crystal, case, method, vertical ionization energy [eV]
gaseous SiH3F, name: fluorosilane, B2GP-PLYP-D3(BJ)//ωB97X-D3(BJ), 12.70